Task: estimate the r2SCAN meta-GGA result for a neutral Ga vacancy in CaGaI3 [C2/m] (30-atom cell).
Answer: computed widest gap near the Fermi level 3.309 eV and computed gap between filled and empty levels 0.000 eV

Q: What does rev-vdW-DF2 give for a Br-on-N substitution (Br(N)) in cubic hafnium(IV) nitride [I-43d] (1 in 16)?
A: The computed widest gap near the Fermi level is 1.639 eV and the computed gap between filled and empty levels is 0.000 eV.
Experiment gives undoped Hf3N4 (cubic (c-Hf3N4), I-43d) a band gap of 1.8 eV.

Task: estimate the r2SCAN+SOC result for a neutral Rb vacancy (V(Rb)) in CsRb2Ag3Bi2 [R-3m] (32-atom cell).
Answer: computed widest gap near the Fermi level 1.003 eV and computed gap between filled and empty levels 0.000 eV

Q: What does HSE06 hybrid DFT give for a Se-on-Ga substitution (Se(Ga)) in Ga2S2Te [I41md] (1 in 12)?
A: The computed widest gap near the Fermi level is 1.633 eV, the computed gap between filled and empty levels is 0.573 eV, the net spin moment of the cell is 1 μB and the largest spin moment on one atom is 0.292 μB.

Q: What does HSE06 hybrid DFT give for a neutral In vacancy (site 1 of 2) in Y3Sc2In3N8 [C2/m] (32-atom cell)?
A: The computed widest gap near the Fermi level is 1.672 eV, the computed gap between filled and empty levels is 0.000 eV, the net spin moment of the cell is 3 μB and the largest spin moment on one atom is 0.562 μB.

Q: What does r2SCAN+rVV10 give for a neutral Mg vacancy (V(Mg)) (6-fold site) in Mg2GaAl3O8 [R3m] (56-atom cell)?
A: The computed widest gap near the Fermi level is 3.680 eV and the computed gap between filled and empty levels is 0.267 eV.

Q: What does r2SCAN+SOC give for a Ga-on-Cd substitution (Ga(Cd)) (next to 1 S, 2 Se and 1 Te) in Cd5SSeTe3 [P1] (1 in 15)?
A: The computed widest gap near the Fermi level is 0.421 eV and the computed gap between filled and empty levels is 0.000 eV.

Task: estimate the HSE06 hybrid DFT result for Co3C2Se2O10 [C2/m].
Answer: computed widest gap near the Fermi level 3.445 eV, computed gap between filled and empty levels 3.445 eV and largest spin moment on one atom 2.745 μB